Simulation summary

monoclinic C1 Ge6 Pb5 in Pm, no. 6
functional: MS-B86bl
density of states within about 0.4 eV of the Fermi energy: 0.408 states/eV per atom

NaBa3Ta2O9 in P-3m1, +3.6% shear strain between [1-100] and [11-20]
functional: DFT-r2SCAN
density of states within about 0.4 eV of the Fermi energy: 0.639 states/eV per atom
elastic strain energy: 3.675 meV/atom
shearing stress: 2.248 GPa

Ag2CuAu9 in C2/m, -0.75% biaxial strain in the (100) plane
functional: DFT-r2SCAN
density of states within about 0.4 eV of the Fermi energy: 0.263 states/eV per atom
elastic strain energy: 1.127 meV/atom
half-trace of the in-plane stress tensor (compression negative): -1.407 GPa

orthorhombic B4 Mo3 V1 in Cmc2₁, no. 36, Cmc21-ordered, unlike-pair fraction 40%
functional: DFT-PBEsol
density of states within about 0.4 eV of the Fermi energy: 0.518 states/eV per atom
ΔE vs. Pm order: 3.212 meV/atom

tetragonal Fe7 Pd9 in I4/mmm, no. 139
functional: DFT-r2SCAN
remark: not the ground state
density of states within about 0.4 eV of the Fermi energy: 0.944 states/eV per atom
spin polarization near the Fermi level: -17.70 %
maximum spin magnetic moment on a single atom: 3.429 μB

orthorhombic C3 Te2 in Cmce, no. 64, under 4 GPa
functional: r2SCAN+D4
density of states within about 0.4 eV of the Fermi energy: 0.398 states/eV per atom

cubic Fe1 Ga1 Ni2 in Fm3̄m, no. 225, up-up-down-down magnetic structure
functional: DFT-PBEsol
remark: doubtful
density of states within about 0.4 eV of the Fermi energy: 1.058 states/eV per atom
ΔE vs. the FM-start solution: 80.17 meV per Fe atom

trigonal Pt2 S2 Se4 V1 in P3m1, no. 156, FM spin arrangement
functional: DFT (LDA)
density of states within about 0.4 eV of the Fermi energy: 0.412 states/eV per atom
spin polarization near the Fermi level: 48.54 %
maximum spin magnetic moment on a single atom: 1.194 μB